{"formula": "Al3PAs2", "sg": "P63mc, No. 186", "xc": "HSE", "calculated electronic band gap [eV]": 2.35}
{"formula": "CsAgOsO4", "sg": "I-4", "xc": "r²SCAN", "lowest zone-center optical phonon frequency (negative if imaginary) [cm-1]": 51.72}
{"formula": "InGa3P4", "sg": "Pm", "xc": "HSE", "V/N [Å3/atom]": 21.7}
{"formula": "PtMnH6", "sg": "R-3, No. 148", "xc": "LDA+U", "net spin moment [Bohr magnetons per atom]": 0.00}
{"formula": "Cu2Au3", "sg": "C2/m, No. 12", "xc": "OFR2", "V/N [Å3/atom]": 15.0}
{"formula": "RhAgCs2F6", "sg": "Fm-3m, No. 225", "xc": "r²SCAN", "V/N [Å3/atom]": 17.3}
{"formula": "Pt3Ag2Cu", "sg": "P-3m1", "case": "+2% uniaxial strain along [11-20], other dimensions held", "xc": "PET-MAD-S 1.6 (machine-learned potential)", "remark": "without LO-TO splitting", "ω_max(Γ) [cm-1]": 230}
{"formula": "In2Hf2N", "sg": "R-3m, No. 166", "case": "at 4 GPa", "xc": "r²SCAN", "unit-cell parameter a [angstrom]": 3.213, "unit-cell parameter c [angstrom]": 30.33, "ρ_calc [g cm⁻³]": 11.04, "average nearest-neighbor distance [angstrom]": 2.459, "distance from nitrogen to the closest atom in its first coordination shell [angstrom]": 2.235, "longest N–neighbour distance in the first coordination sphere [angstrom]": 2.235}
{"formula": "KNa2At3", "sg": "P-3m1, No. 164", "xc": "DD-r2SCANH", "calculated electronic band gap [eV]": 4.82}
{"formula": "AuPS2", "sg": "Cm, No. 8", "xc": "r2SCAN+D3(BJ)", "E_form [eV/atom]": -0.21}
{"formula": "CuSrO6I", "sg": "P312, No. 149", "xc": "HISS", "V/N [Å3/atom]": 13.3}
{"formula": "Tl2CaI4", "sg": "C2/m, No. 12", "xc": "TASK", "calculated lowest direct band-gap energy E_dir [eV]": 4.393}
{"formula": "Ag3Na3Sb2", "sg": "R-3m, No. 166", "case": "+1% uniaxial strain along [0001]", "xc": "rev-vdW-DF2", "V/N [Å3/atom]": 26.3}
{"formula": "Zn3Cd3S2Se4", "sg": "Cm, No. 8", "xc": "GGA-PBEsol", "bulk modulus K [GPa]": 61}
{"formula": "CdBeZn2S4", "sg": "P3m1", "xc": "HSE", "calculated electronic band gap [eV]": 2.95}
{"formula": "Hf2Mn3Fe", "sg": "R-3m", "case": "+2% uniaxial strain along [0001]", "xc": "r²SCAN", "remark": "doubtful", "axial stress under uniaxial loading (tensile positive) [GPa]": 4.526}